Computed values

We ran r²SCAN on L21 Fe2SnTi and found that its single-axis rms displacement u_rms (Fe, 0 K) is 0.041 angstrom, its single-axis rms displacement u_rms (Ti, 0 K) is 0.042 angstrom and its single-axis rms displacement u_rms (Sn, 0 K) is 0.033 angstrom.

When Ba3CaMo2O9 in C2 is calculated with r2SCAN+U, the single-axis rms displacement u_rms (Ba, 0 K) is 0.038 angstrom, the single-axis rms displacement u_rms (Ca, 0 K) is 0.042 angstrom, the single-axis rms displacement u_rms (Mo, 0 K) is 0.031 angstrom and the single-axis rms displacement u_rms (O, 0 K) is 0.063 angstrom.

We ran r²SCAN on SrY2O4 in Fd-3m and found that its single-axis rms displacement u_rms (Sr, 0 K) is 0.039 angstrom, its single-axis rms displacement u_rms (Y, 0 K) is 0.035 angstrom and its single-axis rms displacement u_rms (O, 0 K) is 0.056 angstrom.

We ran r2SCAN+U on rhombohedral FeNbNi2O6 in #146 and found that its single-axis rms displacement u_rms (Ni, 0 K) is 0.039 angstrom, its single-axis rms displacement u_rms (Fe, 0 K) is 0.039 angstrom, its single-axis rms displacement u_rms (Nb, 0 K) is 0.032 angstrom and its single-axis rms displacement u_rms (O, 0 K) is 0.053 angstrom.

When hexagonal CuNd3S7Si in #173 is calculated with r²SCAN, the single-axis rms displacement u_rms (Nd, 0 K) is 0.035 angstrom, the single-axis rms displacement u_rms (Cu, 0 K) is 0.049 angstrom, the single-axis rms displacement u_rms (Si, 0 K) is 0.047 angstrom and the single-axis rms displacement u_rms (S, 0 K) is 0.050 angstrom.

We ran r²SCAN on Sn2P2S6 in P21/c and found that its single-axis rms displacement u_rms (Sn, 0 K) is 0.052 angstrom, its single-axis rms displacement u_rms (P, 0 K) is 0.049 angstrom and its single-axis rms displacement u_rms (S, 0 K) is 0.060 angstrom.

We ran r2SCAN+U on rhombohedral ordered W0.5Mo0.5F3 in #148 and found that its single-axis rms displacement u_rms (W, 0 K) is 0.031 angstrom, its single-axis rms displacement u_rms (Mo, 0 K) is 0.035 angstrom and its single-axis rms displacement u_rms (F, 0 K) is 0.066 angstrom.

When hexagonal InN3Sc4 in #194 is calculated with r²SCAN, the single-axis rms displacement u_rms (Sc, 0 K) is 0.039 angstrom, the single-axis rms displacement u_rms (In, 0 K) is 0.039 angstrom and the single-axis rms displacement u_rms (N, 0 K) is 0.052 angstrom.

When monoclinic N3Sr2V in #15 is calculated with r²SCAN, the single-axis rms displacement u_rms (Sr, 0 K) is 0.041 angstrom, the single-axis rms displacement u_rms (V, 0 K) is 0.036 angstrom and the single-axis rms displacement u_rms (N, 0 K) is 0.062 angstrom.

When yttrium orthoaluminate perovskite is calculated with r²SCAN, the single-axis rms displacement u_rms (Y, 0 K) is 0.034 angstrom, the single-axis rms displacement u_rms (Al, 0 K) is 0.041 angstrom and the single-axis rms displacement u_rms (O, 0 K) is 0.051 angstrom.

We ran r²SCAN on cubic GeO8Sr6 in #225 and found that its single-axis rms displacement u_rms (Sr, 0 K) is 0.040 angstrom, its single-axis rms displacement u_rms (Ge, 0 K) is 0.036 angstrom and its single-axis rms displacement u_rms (O, 0 K) is 0.058 angstrom.

When Sr4Se3S in R-3m is calculated with r2SCAN+rVV10, the single-axis rms displacement u_rms (Sr, 0 K) is 0.043 angstrom, the single-axis rms displacement u_rms (Se, 0 K) is 0.044 angstrom and the single-axis rms displacement u_rms (S, 0 K) is 0.054 angstrom.

When monoclinic F5GaSr in #15 is calculated with r²SCAN, the single-axis rms displacement u_rms (Sr, 0 K) is 0.041 angstrom, the single-axis rms displacement u_rms (Ga, 0 K) is 0.039 angstrom and the single-axis rms displacement u_rms (F, 0 K) is 0.072 angstrom.

We ran r²SCAN on rhombohedral Ag2Cr3NiSe8 in #166 and found that its single-axis rms displacement u_rms (Ag, 0 K) is 0.044 angstrom, its single-axis rms displacement u_rms (Ni, 0 K) is 0.042 angstrom, its single-axis rms displacement u_rms (Cr, 0 K) is 0.045 angstrom and its single-axis rms displacement u_rms (Se, 0 K) is 0.042 angstrom.

We ran r²SCAN on Chevrel-phase lanthanum molybdenum sulfide and found that its single-axis rms displacement u_rms (La, 0 K) is 0.042 angstrom, its single-axis rms displacement u_rms (Mo, 0 K) is 0.032 angstrom and its single-axis rms displacement u_rms (S, 0 K) is 0.048 angstrom.

When K2LiTiAs2 in Ibam is calculated with r2SCAN+rVV10, the single-axis rms displacement u_rms (K, 0 K) is 0.063 angstrom, the single-axis rms displacement u_rms (Li, 0 K) is 0.093 angstrom, the single-axis rms displacement u_rms (Ti, 0 K) is 0.045 angstrom and the single-axis rms displacement u_rms (As, 0 K) is 0.046 angstrom.

When L21 AlNi2Sc is calculated with r²SCAN, the single-axis rms displacement u_rms (Sc, 0 K) is 0.043 angstrom, the single-axis rms displacement u_rms (Ni, 0 K) is 0.047 angstrom and the single-axis rms displacement u_rms (Al, 0 K) is 0.050 angstrom.

We ran r²SCAN on triclinic tetrasodium orthosilicate in #2 and found that its single-axis rms displacement u_rms (Na, 0 K) is 0.064 angstrom, its single-axis rms displacement u_rms (Si, 0 K) is 0.043 angstrom and its single-axis rms displacement u_rms (O, 0 K) is 0.060 angstrom.

We ran r2SCAN+rVV10 on hexagonal As2In2Sr in #194 and found that its single-axis rms displacement u_rms (Sr, 0 K) is 0.044 angstrom, its single-axis rms displacement u_rms (In, 0 K) is 0.041 angstrom and its single-axis rms displacement u_rms (As, 0 K) is 0.043 angstrom.

When BaMgZnS3 in Cmcm is calculated with r²SCAN, the single-axis rms displacement u_rms (Ba, 0 K) is 0.042 angstrom, the single-axis rms displacement u_rms (Mg, 0 K) is 0.062 angstrom, the single-axis rms displacement u_rms (Zn, 0 K) is 0.046 angstrom and the single-axis rms displacement u_rms (S, 0 K) is 0.053 angstrom.

We ran r²SCAN on trigonal In3Ni2 in #164 and found that its single-axis rms displacement u_rms (Ni, 0 K) is 0.045 angstrom and its single-axis rms displacement u_rms (In, 0 K) is 0.038 angstrom.

When rhombohedral NOZr3 in #148 is calculated with r²SCAN, the single-axis rms displacement u_rms (Zr, 0 K) is 0.033 angstrom, the single-axis rms displacement u_rms (O, 0 K) is 0.054 angstrom and the single-axis rms displacement u_rms (N, 0 K) is 0.052 angstrom.

When orthorhombic BrIn5S5 in #31 is calculated with r²SCAN, the single-axis rms displacement u_rms (In, 0 K) is 0.047 angstrom, the single-axis rms displacement u_rms (S, 0 K) is 0.054 angstrom and the single-axis rms displacement u_rms (Br, 0 K) is 0.050 angstrom.

We ran r²SCAN on monoclinic AsCu3S2Se2 in #5 and found that its single-axis rms displacement u_rms (Cu, 0 K) is 0.052 angstrom, its single-axis rms displacement u_rms (As, 0 K) is 0.041 angstrom, its single-axis rms displacement u_rms (Se, 0 K) is 0.043 angstrom and its single-axis rms displacement u_rms (S, 0 K) is 0.052 angstrom.

We ran r2SCAN+U on rhombohedral F6NiZr in #148 and found that its single-axis rms displacement u_rms (Ni, 0 K) is 0.041 angstrom, its single-axis rms displacement u_rms (Zr, 0 K) is 0.036 angstrom and its single-axis rms displacement u_rms (F, 0 K) is 0.068 angstrom.

When γ-manganese dioxide in #12 is calculated with r2SCAN+U, the single-axis rms displacement u_rms (Mn, 0 K) is 0.034 angstrom and the single-axis rms displacement u_rms (O, 0 K) is 0.050 angstrom.

When monoclinic ordered SrTe0.25Se0.75 in #13 is calculated with r2SCAN+rVV10, the single-axis rms displacement u_rms (Sr, 0 K) is 0.044 angstrom, the single-axis rms displacement u_rms (Te, 0 K) is 0.039 angstrom and the single-axis rms displacement u_rms (Se, 0 K) is 0.045 angstrom.

When monoclinic CoFS in #10 is calculated with r²SCAN, the single-axis rms displacement u_rms (Co, 0 K) is 0.042 angstrom, the single-axis rms displacement u_rms (S, 0 K) is 0.045 angstrom and the single-axis rms displacement u_rms (F, 0 K) is 0.062 angstrom.

When rhombohedral B2MgO6Pt in #148 is calculated with r²SCAN, the single-axis rms displacement u_rms (Mg, 0 K) is 0.049 angstrom, the single-axis rms displacement u_rms (Pt, 0 K) is 0.024 angstrom, the single-axis rms displacement u_rms (B, 0 K) is 0.049 angstrom and the single-axis rms displacement u_rms (O, 0 K) is 0.051 angstrom.

We ran r2SCAN+rVV10 on tetragonal BaFGeIn in #129 and found that its single-axis rms displacement u_rms (Ba, 0 K) is 0.040 angstrom, its single-axis rms displacement u_rms (In, 0 K) is 0.042 angstrom, its single-axis rms displacement u_rms (Ge, 0 K) is 0.047 angstrom and its single-axis rms displacement u_rms (F, 0 K) is 0.067 angstrom.

We ran r2SCAN+rVV10 on In2SbAs in I-42d and found that its single-axis rms displacement u_rms (In, 0 K) is 0.043 angstrom, its single-axis rms displacement u_rms (Sb, 0 K) is 0.040 angstrom and its single-axis rms displacement u_rms (As, 0 K) is 0.043 angstrom.

When orthorhombic As2Ca2Zn in #36 is calculated with r²SCAN, the single-axis rms displacement u_rms (Ca, 0 K) is 0.053 angstrom, the single-axis rms displacement u_rms (Zn, 0 K) is 0.048 angstrom and the single-axis rms displacement u_rms (As, 0 K) is 0.043 angstrom.